Computed values

(101) face of alpha-cristobalite SiO$_2$ carrying 4.9 hydroxyls per square nanometre as single silanols, C atom (in C6H20HfLaN3O2; bonded to 3 H and N; one of 5 alike) of the adsorbed product of the step La-O-H* + Hf(NMe2)4 → La-O-Hf(NMe2)3* + HNMe2 (earlier: LaCp3 binds at O-H and loses Cp as CpH, then H2O replaces the grafted group's Cp with OH, releasing CpH (twice)), adsorption density 0.61 nm⁻² by r²SCAN on r²SCAN+rVV10 geometries (remark: the product may have lower forms) => Bader atomic charge q(C) in the electronic ground state 0.37 e, Bader charge on core-ionised C, counting the hole's positive charge -0.73 e, adsorbate Bader electron gain in the core-hole state (overstates charge transfer) 0.06, max–min spread in initial-state C 1s chemical shifts among like atoms 0.63 eV
Mo(110)-(2×1)-O (θ = 1/2, 3-fold hollow sites), C atom (in C8H8O2Ru; bonded to O and Ru, and to 3 Mo of the surface) of reacted tricarbonyl(1,3-cyclohexadiene)ruthenium (split into C8H8O2Ru (on Mo and O) and CO (on Mo)), adsorption density 0.89 nm⁻² by r²SCAN on r²SCAN+rVV10 geometries (remark: other products may be lower) => Bader atomic charge q(C) in the electronic ground state 0.44 e, Bader charge on core-ionised C, counting the hole's positive charge -0.27 e, adsorbate Bader electron gain in the core-hole state (overstates charge transfer) 1.05
bare Si(100), with buckled dimers (p(2×2)), C atom (bonded to O and Mo; C-O 1.14 Å, C-Mo 2.11 Å; one of 2 alike) of intact adsorbed Mo(CO)6, coverage 0.85 per nm² by r²SCAN on r²SCAN+rVV10 geometries (remark: at best metastable, as a reacted form is lower; less sure, as electrons probably drifted into a level that the hole pulls down) => Bader charge on core-ionised C, counting the hole's positive charge 0.42 e, adsorbate Bader electron gain in the core-hole state (overstates charge transfer) 0.30
bare Ru(0001), C atom (in CO; bonded to O, and to Ru of the surface) of the adsorbed product of the step Ni(CO)4 → Ni(CO)3* + CO*, coverage 0.99 per nm² by r²SCAN on r²SCAN+rVV10 geometries (remark: the product may have lower forms) => Bader atomic charge q(C) in the electronic ground state 0.90 e, Bader charge on core-ionised C, counting the hole's positive charge 0.22 e, adsorbate Bader electron gain in the core-hole state (overstates charge transfer) 1.09